1. elementary step BH3* ⟶ BH2* + H* on a Rh(211) surface precovered with hexafluoroacetylacetonate at 1.7 nm⁻², 1.78 nm² cell, hfac: hexafluoroacetylacetonate: optB88-vdW//rev-vdW-DF2 (remark: the same calculation in rev-vdW-DF2 missed its lab check on clean surfaces' barriers; the layer has a lower arrangement that the search missed; the search may have missed a lower arrangement of the layer) activation barrier relative to the adsorbed reactant 0.23 eV, reverse Ea relative to isolated adsorbed products 0.50 eV
2. F/AlN(0001) at θ = 0.75 F per surface Al, C atom (in C2H6In; bonded to 3 H and In) of reacted InMe3 (split into C2H6In (on Al and F) and CH3 (on Al)), θ = 1.00 nm⁻²: PBEsol ΔSCF on r2SCAN+rVV10 geometries (remark: its lab check passed, but had no case like this; the slab has an unscreened polarization field; the slab's own field lowers the top's lines by roughly 0.55 eV against the substrate's; other products may be lower) C 1s core ionization energy (relative to the vacuum level of the surface with no adsorbate, calibrated using one experimental peak) 290.26 eV